Formula, Case, Method, Theoretical max. energy gap near EF [eV], Theoretical ε(lowest unoccupied) − ε(highest occupied) [eV], net spin magnetization integrated over the cell [μ_B], Largest atomic spin magnetic moment [μ_B]
CNAS (Ca3Al3Si2NbO14), "Hg_Al, 1/6 substitution", RS-DDH, 3.424, 2.618, 1, 0.273